Simulation summary

When Sn2GeSi (C2/m) is calculated with PET-OMAD-S (machine-learned potential), the elastic-constant Debye temperature TD is 236.3 K.

When the FeCoB2 (010) surface (Amm2) (7.2 Å film) is calculated with MACE-MPA-0 (machine-learned potential), the specific surface energy is 2.64 J m-2.

When CuIr (P4/mmm) is calculated with PBEsol, the cell volume per atom is 12.9 Å³/atom.

When Mg3AsSb (Pmm2) is calculated with PBEsol, the cell volume per atom is 26.7 Å³/atom.